According to r2SCAN+rVV10, Rh(O2)F4 in P-1 has a conduction-band density-of-states effective mass of 8.0 m0, an effective DOS N$_{c}$ (T = 300 K) of 5.6e+20 cm^-3, a gap to the next-higher conduction band in the same spin channel of 0.87 eV, a hole eff. mass of 4.3 m0, a hole DOS mass m$_{dh}$ of 11 m0 and a N$_{v}$ at 300 K of 9.3e+20 cm^-3.
At the r2SCAN+rVV10 level, C$_{18}$H$_{14}$BrNO in P2$_{1}$, No. 4 shows a conduction-band density-of-states effective mass of 5.6 m0, an effective DOS N$_{c}$ (T = 300 K) of 3.3e+20 cm^-3, an energy difference between the first and second conduction bands of 0.00 eV, a hole eff. mass of 2.0 m0, a hole DOS mass m$_{dh}$ of 5.8 m0 and a N$_{v}$ at 300 K of 3.5e+20 cm^-3.